Q: What does DFT-r2SCAN give for a neutral Ga vacancy (site 5 of 5) in indium gallium antimonide (In2Ga5Sb7) [P1, No. 1] (28-atom supercell)?
A: The average nearest-neighbor outward relaxation at the defect site is -0.294 Å and the maximum host-atom displacement Δr_max is 0.362 Å.

Q: What does DFT-r2SCAN give for a neutral Ga vacancy in BaZnGa intermetallic [P63/mmc, No. 194] (24-atom supercell)?
A: The average nearest-neighbor outward relaxation at the defect site is 0.249 Å and the maximum host-atom displacement Δr_max is 0.249 Å.

Q: What does DFT-r2SCAN give for a neutral Ti antisite on the Mo site in titanium molybdenum silicide (Ti3MoSi4) [Pm, No. 6] (32-atom supercell)?
A: The average nearest-neighbor outward relaxation at the defect site is 0.001 Å and the maximum host-atom displacement Δr_max is 0.036 Å.

Q: What does DFT-r2SCAN give for a neutral Sr vacancy in barium strontium germanide (BaSrGe2) [Pmc21, No. 26] (32-atom supercell)?
A: The average nearest-neighbor outward relaxation at the defect site is 0.095 Å and the maximum host-atom displacement Δr_max is 0.193 Å.

Q: What does DFT-r2SCAN give for a neutral Hf vacancy (next to 4 C and 2 N) in Hf2Ta2C3N [Pmmm, No. 47] (32-atom supercell)?
A: The average nearest-neighbor outward relaxation at the defect site is 0.051 Å and the maximum host-atom displacement Δr_max is 0.102 Å.

Task: estimate the DFT-r2SCAN result for a neutral Ca vacancy in strontium calcium phosphide (Sr2CaP4) [Cc, No. 9] (28-atom supercell).
Answer: average nearest-neighbor outward relaxation at the defect site 0.053 Å and maximum host-atom displacement Δr_max 0.157 Å

Task: estimate the DFT-r2SCAN result for a neutral Cd vacancy in rubidium calcium cadmium fluoride (Rb2CaCdF6) [Fm-3m, No. 225] (40-atom supercell).
Answer: average nearest-neighbor outward relaxation at the defect site 0.067 Å and maximum host-atom displacement Δr_max 0.276 Å

Task: estimate the r2SCAN+rVV10 result for a neutral Se vacancy (site 1 of 4) in niobium tungsten molybdenum selenide (NbWMo2Se8) [Imm2, No. 44] (24-atom supercell).
Answer: average nearest-neighbor outward relaxation at the defect site -0.121 Å and maximum host-atom displacement Δr_max 0.157 Å

Task: estimate the DFT-r2SCAN result for a neutral Ag vacancy (site 1 of 7) in Ag14GaSn [Amm2] (32-atom cell).
Answer: average nearest-neighbor outward relaxation at the defect site -0.039 Å and maximum host-atom displacement Δr_max 0.065 Å

Q: What does DFT-r2SCAN give for a neutral Ag vacancy (next to 4 Ag and 8 Pt) in Pt5Ag3 [Cmmm] (32-atom cell)?
A: The average nearest-neighbor outward relaxation at the defect site is -0.061 Å and the maximum host-atom displacement Δr_max is 0.172 Å.

Q: What does DFT-r2SCAN give for a neutral Cu vacancy in lutetium copper oxide (LuCu2O4) [I41/a, No. 88] (28-atom supercell)?
A: The average nearest-neighbor outward relaxation at the defect site is 0.221 Å and the maximum host-atom displacement Δr_max is 0.300 Å.

Task: estimate the DFT-PBEsol result for a neutral Sn antisite on the Au site in AuCu3Sn2Bi2 intermetallic [P3m1, No. 156] (32-atom supercell).
Answer: average nearest-neighbor outward relaxation at the defect site 0.097 Å and maximum host-atom displacement Δr_max 0.145 Å